Computed values

* GaP (space group F-43m), coherent twin boundary on (111), rotation twin, hole density of 10×10²⁰ /cm³ in the valence band: HSE06 on r2SCAN geometries (remark: not checked against measurements; the cell has little or no gap) fault energy per unit area 16.4 mJ/m²
* AlN (space group P6_3mc), I3 (T2) stacking fault on (0001): DFT-r2SCAN (remark: not checked against measurements) fault energy per unit area 210 mJ/m², unrelaxed fault energy 223 mJ/m²
* SeZn (space group F-43m), shifted antiphase boundary on (110), after a lateral shift from the ideal structure: DFT-r2SCAN (remark: not checked against measurements) fault energy per unit area 440 mJ/m²
* GaN (space group P6_3mc), I1 stacking fault on (0001), ε_xx = ε_yy = −2%, with x and y in the plane: DFT-r2SCAN (remark: not checked against measurements) fault energy per unit area 22.2 mJ/m²
* AsIn (space group F-43m), antiphase boundary on (110), offset in-plane from the ideal structure, free-electron density n_e = 2×10²⁰/cm³: LDA on r2SCAN geometries (remark: not checked against measurements) fault energy per unit area 368 mJ/m²
* OZn (space group P6_3mc), I1 stacking fault on (0001), p = 10×10²⁰ cm⁻³: LDA on r2SCAN geometries (remark: not checked against measurements) fault energy per unit area 25.5 mJ/m²
* Au (space group Fm-3m), intrinsic stacking fault on (111), compressed by 3% perpendicular to the plane, with the work term for that constant stress included: DFT-r2SCAN (remark: not checked against measurements) fault energy per unit area 61.3 mJ/m²
* BeO (space group P6_3mc), I2 stacking fault on (0001), ε_xx = ε_yy = +2%, with x and y in the plane: PBEsol on r2SCAN geometries (remark: not checked against measurements) fault energy per unit area 96.0 mJ/m²
* Si (space group P6_3/mmc), inclusion of four cubically stacked layers on (0001), two-interface total: DFT-r2SCAN (remark: not checked against measurements) fault energy per unit area -138 mJ/m², unrelaxed fault energy -130 mJ/m²
* C (space group Fd-3m), inclusion of four hexagonally stacked layers on (111), two-interface total: DFT-r2SCAN (remark: not checked against measurements) fault energy per unit area 637 mJ/m², unrelaxed fault energy 746 mJ/m²
* Ge (space group P6_3/mmc), I3 (T2) stacking fault on (0001): DFT-r2SCAN (remark: not checked against measurements) fault energy per unit area -88.6 mJ/m², unrelaxed fault energy -84.6 mJ/m²
* Cu (space group Fm-3m), intrinsic stacking fault on (111), ε_xx = ε_yy = −2%, with x and y in the plane: RPBE on r2SCAN geometries (remark: not checked against measurements) fault energy per unit area 34.8 mJ/m²
* Re (space group P6_3/mmc), coherent twin boundary on (10-12): DFT-r2SCAN (remark: not checked against measurements) fault energy per unit area 677 mJ/m²
* InSb (space group F-43m), antiphase boundary on (110), after a lateral shift from the ideal structure: PBEsol on r2SCAN geometries (remark: not checked against measurements) fault energy per unit area 188 mJ/m²
* BN (space group F-43m), antiphase boundary on (110), 2% biaxial in-plane compression, following lateral sliding out of the ideal configuration: PBEsol on r2SCAN geometries (remark: not checked against measurements) fault energy per unit area 6152 mJ/m²
* Ti (space group P6_3/mmc), I1 stacking fault on (0001), compressed by 3% perpendicular to the plane, with the work term for that constant stress included: PBEsol on r2SCAN geometries (remark: not checked against measurements) fault energy per unit area 204 mJ/m²